[DD-RSH-CAM] LaGeN2F (Cmcm), -2.4% uniaxial strain along [100]: theoretical smallest direct gap = 3.361 eV
[PBEsol] monoclinic ordered K0.25Na0.25Li0.5BeSb0.75P0.25 (No. 8): volume = 19 Å³ per atom